First-principles data

subsurface C interstitial in Si/Ti-terminated C54-TiSi2(131), a < b < c, areal density 1.4 C nm⁻², lowest-energy site between 2.15 and 4.3 Å deep
functional: rev-vdW-DF2
vibrational frequency of C in the fixed host (lowest of three modes): 318 cm⁻¹
vibrational frequency of C in the fixed host (middle of three modes): 497 cm⁻¹
vibrational frequency of C in the fixed host (highest of three modes): 548 cm⁻¹

an extra C atom in amorphous Ti42Si8N50, in one cell, at the most stable site, with nearby atoms Si 1.92, Si 1.96, Ti 2.25, Ti 2.25, Ti 2.32, Ti 2.36 Å away
functional: r2SCAN
remark: a most stable site has a host atom moved to another place, and a lower one may have been missed; a learned potential made the glass
vibrational frequency of C in the fixed host (lowest of three modes): 497 cm⁻¹
vibrational frequency of C in the fixed host (middle of three modes): 532 cm⁻¹
vibrational frequency of C in the fixed host (highest of three modes): 653 cm⁻¹

transition state for C diffusion into Al/Ru-terminated RuAl(110), between the most stable adsorbed and absorbed (≤ 2.15 Å deep) states of C, at 1.3 atoms/nm²
functional: rev-vdW-DF2
vibrational frequency of C in the fixed host (lower of two modes across the path): 532 cm⁻¹
vibrational frequency of C in the fixed host (higher of two modes across the path): 759 cm⁻¹